Calculated properties

compound & symmetry & system & functional & result \\
\hline
rhombohedral KAgCl$_{3}$ & #167 & (0001) plane strained biaxially by +0.8% & DFT-HSE06 & theoretical band gap 0.0 eV \\
cubic IrRuZnGa & #216 & - & DFT-r2SCAN & volume 14 Å³/atom \\
Cd3Zn3SSe5 & Cm & - & DFT-r2SCAN & volume 25 Å³/atom \\
orthorhombic CsMg$_{3}$ZnBiAs$_{2}$ & #25 & - & TASK & mean electron effective mass 0.37 m_e \\